First-principles data

* P (P2/m): vdW-DF calculated electronic band gap 0.50 eV; vs observed: P (black phosphorus, Cmce): band gap 0.3 eV (direct)
* Sr2Zn4GeSi3 (P-4m2), +1% biaxial strain in the (001) plane: PBEsol+D3 calculated electronic band gap 0.00 eV
* SrTa4O11 (P6322), +2% uniaxial strain along [1-100], other dimensions held: HSE06 calculated electronic band gap 4.94 eV
* Re5Ag3 (Cmm2), at the lattice parameters of Nb5Ag3: r2SCAN calculated electronic band gap 0.00 eV
* Ga2Si2P3Br3, sheet: HSE06 calculated electronic band gap 2.90 eV
* La2SnBr2 (R-3m): r2SCAN+D3(BJ) calculated electronic band gap 0.42 eV
* Pb3CdSSe3 (P4mm), (001)-plane biaxial strain: +0.5%: WC calculated electronic band gap 0.00 eV
* 1T-HfTe2 (P-3m1), +2.25% shear strain between [1-100] and [11-20]: r2SCAN+rVV10 calculated electronic band gap 0.00 eV
* CuAuInAlTe4 (I-4): HISS calculated electronic band gap 1.18 eV
* KIrS2 (R-3m): DD-r2SCANH calculated electronic band gap 2.26 eV
* SrNiO3 (P63mc): HSE06 calculated electronic band gap 2.94 eV
* C4Cl4S3 (P-1): GW (G0W0@PBE) calculated electronic band gap 4.50 eV
* AgCuAu2Sn2 (Immm): AM05 calculated electronic band gap 0.00 eV
* MnCoSi (I4mm): LDA (VWN) calculated electronic band gap 0.00 eV
* Fr5BrClI3 (P1), ordered, space group Cm, 42% unlike pairs: r2SCANh calculated electronic band gap 4.57 eV
* WAlO4 (C2/m), (001)-plane biaxial strain: -1.2%: r2SCAN0 calculated electronic band gap 3.34 eV
* Hf3NbC2N2 (R-3m): PBEsol+DMFT calculated electronic band gap 0.00 eV
* FeAlSn (I4mm), (001)-plane biaxial strain: +2.25%: vdW-DF-cx calculated electronic band gap 0.00 eV
* CsErS2 (R-3m): HSE06 calculated electronic band gap 2.98 eV
* RbYIn2I6 (R3): HSE06 calculated electronic band gap 3.29 eV
* Y2Ag5Si2 (P4/mmm), at the lattice parameters of Y2Pd5Si2: r2SCAN calculated electronic band gap 0.00 eV
* AgPSe (Pnma), +0.8% biaxial strain in the (001) plane: HSE06 calculated electronic band gap 0.00 eV
* GaAl4N2As3 (I-4m2), at 3 GPa: vdW-DF-cx calculated electronic band gap 0.00 eV
* Hg2Zn4SeTe5 (P3m1): LDA calculated electronic band gap 0.00 eV